Calculated properties

transition-state theory on r²SCAN+rVV10 (no better than guessing on published processes) gives the initial uptake of tetraisopropoxohafnium with no inhibitor on clean Cu(111) vs. β-Si3N4(0001) bearing 6.0 OH/nm² and 6.0 NH/nm² (precursor at 10 Pa) (remark: this method missed its lab check on sticking probabilities; first steps on ideal surfaces, not a film's selectivity; the slab has a lower form; this approach missed its lab check on selectivity; uptake on Cu(111) may be too high) a log10(rate on Cu(111) / rate on hydroxylated Si3N4) at 350 °C of 0.0.